Calculated properties

r2SCAN+rVV10 gives a surface Y atom (bonded to 6 O, and to Cl of the adsorbate; 1.6 Å below the adsorbate-free surface's top heavy atom) beside the adsorbed product of the step O-H* + HfCl4 → O-HfCl3* + HCl on surface-hydroxylated bixbyite-structured Y<sub>2</sub>O<sub>3</sub>(111) bearing 3.1 bridge-bonded OH per nm² (θ = 0.52 nm⁻²) (remark: the product may have lower forms) a minimum Y–O bond length of 2.16 Å, an Y-O bond length (max) of 2.54 Å and a substrate–adsorbate bond distance d(Y–Cl) of 2.96 Å.